Simulation summary

[CCSD(T)//ωB97X-D3(BJ)] the gas-phase dissociative ionization e⁻ + TiCl4(OH2) → TiCl4⁺ + H2O + 2 e⁻ (remark: not checked against measurements; some of this molecule's thresholds have a large triples correction): thermochemical threshold at 0 K = 11.69 eV
[ωB97M-V//ωB97X-D3(BJ)] gas-phase dissociative ionization e⁻ + Cu(acac)(thf) → Cu(acac)⁺ + THF + 2 e⁻, acac: acetylacetonato, thf: tetrahydrofuran (remark: not checked against measurements; the double hybrid and the other functionals disagree): thermochemical threshold at 0 K = 8.61 eV